At the DFT (r2SCAN) level, Ni_Rh at the (111) CTB in rhodium [Fm-3m, No. 225] shows a magnetic moment of Ni at the site nearest the fault plane of 0.80 μB and a magnetic moment of Ni far from the fault of 0.84 μB.